Computed values

crystal & symmetry & system & theory & volume [Å³ per atom] \\
\hline
Zn₂₃Zr₆Si & No. 225 & - & r²SCAN & 15.4 \\
AuPd₄B & No. 12 & - & r²SCAN & 14.3 \\
Zr₅Ge₂As₂ & No. 64 & - & r²SCAN & 19.5 \\
In₃ScS₆ & No. 146 & - & HSE06 & 21.9 \\
AlGaAu₂Se₄ & No. 82 & - & r²SCAN+rVV10 & 24.0 \\
Li₁₂Na₃CsSi₄O₁₆ & No. 87 & - & r²SCAN & 10.5 \\
YMoN2 & Pnma & - & r²SCAN & 12.0 \\
dizinc stannate & No. 91 & - & r²SCAN & 11.6 \\
Mg₆₀Pr₁₂C & No. 187 & non-spin-polarized & r²SCAN & 25.4 \\
GaTa₃B & No. 63 & - & r²SCAN & 15.1 \\
BaK₄I₆ & No. 63 & - & r²SCAN+rVV10 & 43.6 \\
K6Co2O7 & P21/c & - & r²SCAN+U & 18.1 \\